First-principles data

regular Hf–O bond near the HfO$_{2}$/Ge(001) interface, 1.8 Å into the amorphous HfO2 from interface 1, the upper (001) face of Ge against HfO2, total charge 0, reaction: among the atoms of Hf-O + H2O, a step that breaks Ge-Ge, O-Hf, O-Hf, Hf-O and O-H and forms Ge-O, Hf-O, Hf-O and O-H
functional: r2SCAN+rVV10
remark: one path at one site in one model; an end point may not be fully relaxed; not checked against measurements
relative energy of the final state (zero: separated neutral site and H$_{2}$O gas molecule): -1.79 eV